At the one-shot HSE06 on r2SCAN+rVV10 orbitals and geometries level, a freestanding anatase (I41/amd) TiO₂ (101) slab with 6 cation layers (2×1 cell, bare, doped with 1 Zn for Ti and 1 O vacancy per 39 Å² cell, dopants in the second cation layer) (remark: not checked against measurements; one-shot gaps come out too wide in this compound; the k-mesh can miss a band edge) shows an EEA at the dopant-side face of 3.87 eV, an electron affinity χ on the far side of the film of 4.20 eV and a calculated VBM–CBM gap (counting any surface states) of 4.12 eV.
At the HSE06 on r2SCAN geometries level, Zn₂SnO₄ (P₄₁₂₂) doped to 3.1×10²¹ cm⁻³ with Ge on the Zn sublattice (12.5% of sites) (periodic array of neutral dopants, site beside 4 O, at the undoped r2SCAN lattice, site symmetry 2, no spin-orbit coupling) (remark: not checked against measurements; another form is close in energy, and other methods may prefer it) shows a change in VBM energy due to doping, with the host atom cores as reference of -0.032 eV, an unfolded spectral weight of the valence band maximum of 91 % and a Ge character of the VBM of 0.2 %.
According to rev-vdW-DF2, a 3-atom Sn cluster on monolayer MoTe2 (lowest form found, unreacted with the surface) (remark: the same calculation in r2SCAN+rVV10 missed its lab check; the program warned about an electronic state) has an average energy per atom needed to remove all atoms of the cluster from the surface to vacuum as free atoms of 2.36 eV.
According to r2SCAN+rVV10, a C atom (in C2H6Al; bonded to 3 H and Al; C-Al 1.98 Å) of the adsorbed product of the step O-H* + AlMe3 → O-AlMe2* + CH4 on (-111)-oriented monoclinic HfO₂ with a hydroxylated surface holding 2.3 terminal OH, 2.3 bridged OH and 2.3 H₂O per square nanometre (coverage 0.76 per nm²) (remark: the product may have lower forms) has a shortest C–H bond of 1.09 Å, a d_max(C–H) of 1.10 Å and a Δz above the uppermost heavy atom of the adsorbate-free surface of 1.3 Å.